Within r²SCAN, an In atom (bonded to 6 O; 3.46 Å from the defect) at an O vacancy with two H 2.1 and 4.1 Å away (charge +2; as one H on metal and a hydroxyl; the missing O was bonded to 1 In and 2 Ga; the metals nearest to the vacant site are Ga at 2.4 Å, In at 2.5 Å, Ga at 2.6 Å, In at 3.2 Å and In at 3.3 Å) in amorphous mixed oxide of indium, gallium and zinc in the atomic proportions 3:2:1 (remark: not checked against measurements; a learned potential made the glass; without the cell's charged background, about 0.2 eV higher per unit of positive charge; with the core hole its sign may differ) is found to have an initial-state In 1s core-level shift (CLS) from the mean In binding energy in the defect-free film of 0.25 eV and an In 1s binding energy shift without final-state effects, relative to the same atom in the absence of the defect of 0.17 eV.

Within r²SCAN, an In atom (bonded to 5 O and 1 H; to 6 O without the defect; 2.03 Å from the defect) at an O vacancy holding one H (charge +1; as H on metal; the missing O was bonded to 2 In and 1 Ga; nearest metals Ga at 1.9 Å, In at 2.1 Å, In at 2.4 Å, Ga at 3.0 Å and In at 3.1 Å) in amorphous In-Ga oxide (In:Ga = 2:1) (remark: not checked against measurements; a learned potential made the glass; without the cell's charged background, about 0.2 eV higher per unit of positive charge; with the core hole its sign may differ) is found to have an initial-state In 1s core-level shift (CLS) from the mean In binding energy in the defect-free film of 0.42 eV and an In 1s binding energy shift without final-state effects, relative to the same atom in the absence of the defect of 0.57 eV.

Within r²SCAN, an In atom (bonded to 5 O; 3.63 Å from the defect) at an O vacancy with one H 2.3 Å away (charge -1; as H on metal; the missing O was bonded to 2 In and 2 Zn; the metals nearest to the vacant site are Zn at 1.6 Å, In at 1.8 Å, Zn at 1.9 Å, In at 2.3 Å and Ga at 3.4 Å) in amorphous InGaZnO4 (cooled at 270 K/ps) (remark: not checked against measurements; a learned potential made the glass; it may ionize in a larger cell; metals trap two of the electrons, and in HSE06 such forms are almost never as stable as charge +1; without the cell's charged background, about 0.2 eV higher per unit of positive charge; with the core hole its sign may differ) is found to have an initial-state In 1s core-level shift (CLS) from the mean In binding energy in the defect-free film of -0.19 eV and an In 1s binding energy shift without final-state effects, relative to the same atom in the absence of the defect of -0.13 eV.

An In atom (bonded to 5 O; 3.36 Å from the defect) at interstitial H (charge -1; as a hydroxyl; nearest metals Zn at 2.4 Å, Zn at 2.4 Å, Ga at 2.8 Å, In at 2.9 Å and Ga at 3.0 Å) in amorphous mixed oxide of indium, gallium and zinc in the atomic proportions 2:1:1 was studied in r²SCAN (remark: not checked against measurements; a learned potential made the glass; it may ionize in a larger cell; metals trap two of the electrons, and in HSE06 such forms are almost never as stable as charge +1; without the cell's charged background, about 0.2 eV higher per unit of positive charge; with the core hole its sign may differ), where its initial-state In 1s core-level shift (CLS) from the mean In binding energy in the defect-free film equals -0.33 eV and its In 1s binding energy shift without final-state effects, relative to the same atom in the absence of the defect equals -0.10 eV.